Calculated properties

gaseous Ru(allyl)2(CO)2, name: bis(allyl)dicarbonylruthenium | ωB97X-D3(BJ) | shortest Ru-C distance (center to ligand) 1.901 Å | longest Ru-C distance (center to ligand) 2.241 Å | C-Ru-C angle 96 degrees | smallest C-Ru-allyl angle 95 degrees | largest C-Ru-allyl angle 127 degrees | allyl-Ru-allyl angle 119 degrees
reaction Mo(CH2CHCH2)Cp(CO)2* → MoCp(CO)2* + CH2CHCH2* on Mo(110) precovered with 1.7 CH2CHCH2 per nm², periodic surface cell of 1.75 square nanometres | harmonic transition-state theory on r2SCAN+rVV10//rev-vdW-DF2 (remark: the same calculation in rev-vdW-DF2 missed its lab check on clean surfaces' barriers; an adsorbed state may be short-lived; may be too fast, as any rise to the separated fragments isn't counted) | log10 of the forward rate constant in s⁻¹ (200 °C) 10.7 | log10 of the forward rate constant in s⁻¹ (300 °C) 11.3 | log10 of the forward rate constant in s⁻¹ (400 °C) 11.7
As-substituted SnO₂ (P42/mnm, Sn-site dopant fraction x = 4.17%, N_As = 1.1×10²¹ cm⁻³), neutral dopants on a regular lattice, r2SCAN cell of the dopant-free crystal | DFT-r2SCAN (remark: not checked against measurements) | mean linear lattice strain if the cell were freed -0.111 % | lattice strain along c if the cell were freed -0.131 % | lattice strain perpendicular to c if the cell were freed -0.101 % | linear lattice strain per dopant density -0.97 Å³ | computed change in the band gap from the dopants' lattice strain alone 0.040 eV
gas-phase reaction TiEt2 → TiEt + Et | ωB97M(2)//PBE0-D3(BJ) (remark: a ground state's spin is unsure) | bond dissociation enthalpy at 298 K 245.0 kJ/mol